Simulation summary

freestanding (001)-oriented ZrO$_{2}$ thin film 4 cation layers thick, cut from the ferroelectric orthorhombic Pca2_1 phase, polar axis c, bare, faces named by its polarization as cut | r2SCAN+rVV10 (remark: not checked against measurements; the film left that phase as it relaxed, and what it became depends on the search) | effective coordination number in cation layer 1, counted from the positively polarized surface 4.8 | effective coordination number in cation layer 2, counted from the positively polarized surface 6.0 | effective coordination number in cation layer 3, counted from the positively polarized surface 6.0 | effective coordination number in cation layer 4, counted from the positively polarized surface 4.8
a free-standing (101) film of 8 cation layers cut from polar orthorhombic (Pca21) HfO2, polar axis c, with 4 H2O taken up on each face and 1 × (H⁺ taken off on the positive face and H⁺ added on the negative face) per 36 Å² cell | r2SCAN+rVV10 (remark: not checked against measurements) | effective coordination number in cation layer 1, counted from the positively polarized surface 6.2 | effective coordination number in cation layer 2, counted from the positively polarized surface 7.2 | effective coordination number in cation layer 3, counted from the positively polarized surface 6.8 | effective coordination number in cation layer 4, counted from the positively polarized surface 6.8 | effective coordination number in cation layer 5, counted from the positively polarized surface 6.8 | effective coordination number in cation layer 6, counted from the positively polarized surface 6.8
freestanding (010)-oriented Hf$_{0.5}$Zr$_{0.5}$O$_{2}$ thin film 4 cation layers thick, cut from the ferroelectric orthorhombic Pca2_1 phase, polar axis c, Hf and Zr in alternate planes, with 2 × (O replaced by 2 F) on each face per 27 Å² cell | r2SCAN+rVV10 (remark: not checked against measurements; it may have no barrier to the lower form; only metastable) | effective coordination number CN_eff for cation plane 1, starting from the termination with the higher vacuum level 6.2 | effective coordination number CN_eff for cation plane 2, starting from the termination with the higher vacuum level 6.8 | effective coordination number CN_eff for cation plane 3, starting from the termination with the higher vacuum level 6.5 | effective coordination number CN_eff for cation plane 4, starting from the termination with the higher vacuum level 6.7
(110) slab in vacuum with 2 cation layers cleaved from bulk α-PbO$_{2}$-type TiO$_{2}$ (space group Pbcn), indexed on a 4.5 × 5.5 × 4.9 Å cell, bare | r2SCAN+rVV10 (remark: not checked against measurements) | effective coordination number (ECN) in cation layer 1 from the surface, top and bottom averaged 5.0